* corundum (alumina), H in an interstitial position next to H in an interstitial position, charge -1, spin 1/2, about C1 symmetry, nucleus: Al with 6 O at 1.87 to 2.00 Å and 1 H at 1.91 Å, 1.91 Å from the atom with the most spin: DD-PBE0 on HSE06 geometries (remark: this charge is never the stable one; the isotropic part lacks core polarization) isotropic ²⁷Al hyperfine coupling a -29.3 MHz, axial ²⁷Al hyperfine coupling b (A∥ = a + 2b) 3.25 MHz